Computed values

1. methylated amorphous SiO2 (a model of SiOCH), with 2.8 Si-CH3 and 1.4 OH per nm², H2 adsorbed on a full inhibitor layer of acetic acid (bound by AcOH + OH* → C2H3O2* + H2O; 0.7 per nm²), 1.45 nm² cell: r2SCAN+rVV10 (remark: this method missed its lab check on layers' densities and losses; one patch of a glass that a learned potential made; the slab may have a lower form) non-dissociative adsorption energy (negative if bound) -0.07 eV
2. clean TiN(100), RuO4 adsorbed on a full inhibitor layer of 1,3-dimethylimidazol-2-ylidene (bound by IMe → C5H7N2* + ½ H2; 3.4 per nm²), less one molecule per cell,, 1.78 nm² supercell: r2SCAN+rVV10 (remark: not checked against measurements; its electronic state is in doubt) non-dissociative adsorption energy (negative if bound) -7.40 eV
3. bare (110) face of tungsten, tetrakis(dimethylamido)hafnium adsorbed on a full inhibitor layer of 1,2-ethanedithiol (bound by ethanedithiol → C2H4* + 2 S* + H2; 2.0 per nm²), less one molecule per cell,, 1.48 nm² supercell: r2SCAN+rVV10 (remark: not checked against measurements) non-dissociative adsorption energy (negative if bound) -1.43 eV
4. amorphous Si<sub>3</sub>N<sub>4</sub> with surface densities of 4.3 NH<sub>2</sub> and 4.3 NH per nm², 2,2,6,6-tetramethyl-3,5-heptanedione (enol) adsorbed, 2.33 nm² supercell: rev-vdW-DF2//r2SCAN+rVV10 (remark: not checked against measurements; one patch of a glass that a learned potential made; the slab has a lower form) non-dissociative adsorption energy (negative if bound) -0.73 eV
5. bare Ru(0001), pivalic acid adsorbed, 1.01 nm² cell: RPBE//r2SCAN+rVV10 (remark: not checked against measurements) non-dissociative adsorption energy (negative if bound) -0.14 eV